Computed values

Within LDA, neutral Va<sub>Mo</sub> (site 4 of 4) in Mo<sub>4</sub>S<sub>7</sub>Te (P3m1) (supercell of 36 atoms) is found to have a maximum local spin moment of 0.000 μ_B. The (10-10) surface plane of sodium thallium chromium chloride NaTl<sub>2</sub>CrCl<sub>6</sub> (P-3m1) (11.9 Å thick film) was studied in r²SCAN+rVV10, where its maximum local spin moment equals 2.804 μ_B. Within TASK, double perovskite Ca<sub>2</sub>OsInO<sub>6</sub> (remark: not the ground state) is found to have a maximum local spin moment of 2.302 μ_B. Within r²SCAN, the (010) surface plane of calcium chromium niobium oxide Ca<sub>2</sub>CrNbO<sub>6</sub> (P2<sub>1</sub>/c) (5.5 Å thick film) (remark: not the ground state) is found to have a maximum local spin moment of 2.329 μ_B.